Simulation summary

Q: What does DFT-PBEsol give for the (010) surface plane of FeNiB2 [P21/m, no. 11] (t_film = 9.0 Å) (remark: doubtful)?
A: The work function is 5.31 eV.

Task: estimate the PW91 result for a N dopant on an O site in anatase TiO2 [I41/amd, no. 141] (+2.4% equibiaxial strain parallel to (001), N doping level 25%).
Answer: net spin moment of the cell 1 μB and largest spin moment on one atom 0.507 μB

Q: What does DFT-PBEsol give for the (001) surface plane of InNbO4 [P2/c, no. 13] (t_film = 10.3 Å)?
A: The electron affinity is 4.16 eV.

Task: estimate the DFT (r2SCAN) result for Te substituting for Se in glaserite-type K3NaSe2O8 [P-3m1] (1 in 6) (remark: doubtful).
Answer: substitution energy 0.27 eV

Task: estimate the DFT-PBEsol result for a neutral Ge-on-S antisite in a sheet of Ge2SSe (36-atom cell) (remark: doubtful: the moment doesn't fit the electron count, so bands are partly filled on this k-mesh).
Answer: net spin moment of the cell 1.429 μB and largest spin moment on one atom 0.095 μB

Q: What does DFT (LDA) give for a neutral vacancy on the Sc sublattice in ScAgSn [P31m, no. 157] (27-atom supercell)?
A: The density of states within about 0.4 eV of the Fermi level is 0.426 states/eV per atom.

Q: What does DFT-PBEsol give for Cd substituting for In in a sheet of InTe (1 in 18)?
A: The lattice constant a is 4.312 Å, the height between the outermost atoms is 5.566 Å, the mean distance from the doped site to its 4 nearest neighbours is 2.793 Å and the change in area per atom is 1.073 %.

Task: estimate the DFT (r2SCAN) result for a Fe dopant on a Co site (6-fold site) in Co3S4 [I41/amd, no. 141] (on 1 of 12 sublattice sites) (remark: doubtful).
Answer: density of states within about 0.4 eV of the Fermi level 0.411 states/eV per atom and spin polarisation near the Fermi level -47.48 %

Q: What does PBE+rVV10L give for a thin (001)-oriented layer of W (~8 Å thick, outermost W replaced by Mo)?
A: The work function is 4.37 eV.

Q: What does PBE+D3(BJ) give for Sb substituting for Te (site 4 of 5) in W4Se3Te5 [Pm] (20% Sb)?
A: The density of states within about 0.4 eV of the Fermi level is 0.385 states/eV per atom.

Task: estimate the DFT-PBEsol result for an Au dopant on a Ru site in RuPtCoAl3 [P4mm, no. 99] (on 1 of 4 sublattice sites).
Answer: density of states within about 0.4 eV of the Fermi level 0.374 states/eV per atom and largest spin moment on one atom 0.617 μB

Task: estimate the SevenNet-l3i5 (machine-learned potential) result for a nanosheet of TaS2.
Answer: mean in-plane Young's modulus of the sheet 76.04 N/m

Task: estimate the DFT-PBE result for SiGe [Pm].
Answer: lattice constant a 6.859 Å, lattice constant b 3.961 Å, lattice constant c 9.697 Å, density 3.809 g/cm³, mean distance to the nearest neighbour 2.400 Å and β of the conventional cell 90.01 °

Q: What does PET-OMat-S (machine-learned potential) give for neutral Mg on the Sn site in MgSn2Br6 [P-31m, no. 162] (27-atom supercell, referenced to the pure elements)?
A: The formation energy is -1.90 eV.

Q: What does DFT-PBEsol give for the (110) surface of CuZnSn [Fmmm] (4.5 Å film)?
A: The density of states within about 0.2 eV of the Fermi level is 0.559 states/eV per atom.

Q: What does r2SCAN+D4 give for a neutral interstitial O atom in In4Te3 [R-3m, no. 166] (28-atom supercell)?
A: The density of states within about 0.4 eV of the Fermi level is 0.390 states/eV per atom.

Task: estimate the r2SCAN+rVV10 result for a neutral Nb-on-Mo antisite in NbMoSe4 [P-6m2] (24-atom cell) (remark: doubtful).
Answer: density of states within about 0.4 eV of the Fermi level 0.507 states/eV per atom

Q: What does r2SCAN+D4 give for the (11-20) surface plane of SrAlSi [P-6m2, no. 187] (t_film = 8.5 Å) (remark: doubtful: it includes the strain energy of another functional's geometry)?
A: The surface energy is 1.06 J/m².

Task: estimate the PBE+D3(BJ) result for Bi4Te3Se3 [R-3m, no. 166].
Answer: volume 30.8 Å³ per atom

Task: estimate the DFT-PBEsol result for the (010) surface of PbSi2Ge3 [Imm2] (6.1 Å film).
Answer: density of states within about 0.2 eV of the Fermi level 0.265 states/eV per atom

Q: What does DFT-PBE give for the (111) surface plane of alpha-Li2O (t_film = 16.0 Å)?
A: The surface energy is 0.53 J/m².

Task: estimate the hybrid DFT (HSE06) result for the (110) surface plane of BC8 Si (slab thickness 7.0 Å, H-passivated).
Answer: ionization potential 5.10 eV

Q: What does DFT-PBEsol give for an In dopant on a Si site in Co2HfSi2 [I4/mmm, no. 139] (25% In doping)?
A: The lattice constant a is 3.780 Å, the lattice constant c is 9.841 Å, the mean distance from the doped site to its 5 nearest neighbours is 2.449 Å and the change in volume per atom is 8.540 %.

Q: What does revPBE give for a neutral Ge vacancy (site 1 of 2) in Ge3N4 [P31c] (28-atom cell, Ge-rich) (remark: doubtful: it includes the strain energy of another functional's geometry)?
A: The formation energy is 7.98 eV.